crystal & space group & theory & remark & ΔH$_{mix}$ relative to GaAl$_{3}$B$_{2}$P$_{6}$ (Cm) and GaAl$_{3}$B$_{2}$As$_{6}$ (Cm) [meV atom⁻¹] \\
\hline
GaAl$_{3}$B$_{2}$As$_{5}$P & Cm, no. 8 & HSE03 & doubtful: it includes the strain energy of another functional's geometry & 20.96 \\
GaAl$_{3}$B$_{2}$As$_{4}$P$_{2}$ & Cm, no. 8 & PBE+D3(BJ)+SOC & doubtful: it includes the strain energy of another functional's geometry & 3.523 \\